Within HSE06+D3, ZnAt2 [P-3m1] (remark: without LO-TO splitting) is found to have a highest Γ-point phonon frequency of 147 1/cm.
Within HSE06, Ba2CoO3 [Immm] is found to have a mean atomic volume of 16.7 Å³ per atom.
Within PBEsol, MoW5 [C2/m] is found to have a formation enthalpy of 0.00 eV/atom.
Within r²SCAN, Hf3BN [R3m] is found to have an ab-plane electron-phonon resistivity at 300 K of 52.15 μΩ-cm, a ρc (phonon-limited, 300 K) of 54.40 μΩ-cm, an EPC constant λ of 0.639 and an electron mean free path (EMFP) at 300 K of 3.412 nm.
Within WC, Y3ScC2Te2 [P3m1] is found to have an electronic density of states near the Fermi level (within about 0.2 eV) of 0.191 states/eV per atom.
Within r²SCAN, Mg5TiGa2 [C222] is found to have a mean atomic volume of 19.3 Å³ per atom.
Within mTASK, Hf2N2Se [Immm] is found to have a calculated E_gap of 2.92 eV.
Within HSE06, YPdMgGe2 [I-4m2] is found to have a mean atomic volume of 18.8 Å³ per atom.
Within optB88-vdW, Ir4PdAuZn6 [I4/mmm] is found to have an electronic density of states near the Fermi level (within about 0.4 eV) of 0.461 states/eV per atom.
RbAsH2 [Cm] (on the lattice of CsAsH2) was studied in PBEsol, where its lowest optical phonon frequency at Γ (imaginary shown as negative) equals -42.50 1/cm.
Ga3N2As [P3m1] (+1% biaxial strain in the (10-10) plane) was studied in r²SCAN, where its electronic density of states near the Fermi level (within about 0.4 eV) equals 0.086 states/eV per atom, its strain energy per atom equals 2.348 meV/atom and its mean in-plane normal stress in the tension-positive convention equals 2.414 GPa.
TiW3 [P4/mmm] was studied in r²SCAN, where its mean atomic volume equals 15.8 Å³ per atom.